compound, space group, system, theory, quadrupole coupling eQVzz/h of ⁶⁹Ga [MHz], net spin on the atom (in its Voronoi cell) [electrons]
wurtzite GaN, P63mc, "As on N's site next to Ca on Ga's site, charge +2, spin 1/2, about C1 symmetry, nucleus: Ga with 3 N at 1.91 to 1.93 Å and 1 As at 2.36 Å, 2.36 Å from the atom with the most spin", r2SCAN on HSE06 geometries, 23.9, 0.028